Task: estimate the OFR2 result for a Cd_i× center in CdTlSb (Pnma) (24-atom simulation cell, with respect to the elemental phases) (remark: doubtful: it includes the strain energy of another functional's geometry).
Answer: formation energy 1.42 eV

Task: estimate the PBEsol result for a neutral Cu vacancy (site 7 of 7) in Cu14AlSn (Amm2) (48-atom cell, from the pure elements).
Answer: formation energy 0.97 eV

Task: estimate the r2SCAN result for a neutral La interstitial in LaPd3In2 (P63/mmc) (36-atom cell, from the pure elements) (remark: doubtful).
Answer: formation energy 2.07 eV

Q: What does r2SCAN give for a N_i× center in Hf5YN6 (C2/m) (36-atom simulation cell, with respect to the elemental phases) (remark: doubtful)?
A: The formation energy is 2.11 eV.